Simulation summary

Task: estimate the transition-state theory on optB88-vdW//r2SCAN+rVV10 (no better than guessing on published processes) result for the initial uptake of tricarbonyl(trimethylenemethane)ruthenium after the inhibitor butylamine (100 Pa; a full layer wherever it stays) on clean TiN(100) vs. a-SiO$_{2}$ with 4.1 OH/nm² (precursor at 10 Pa) (remark: r2SCAN+rVV10 missed its lab check on sticking probabilities; first steps on ideal surfaces, not a film's selectivity; one patch of a glass that a learned potential made; the reference surface relaxed to a lower form; the slab has a lower form; this approach missed its lab check on selectivity; uptake on TiN(100) may be too low).
Answer: log₁₀ of the uptake selectivity ratio, TiN(100) over SiO$_{2}$, at 150 °C -43.8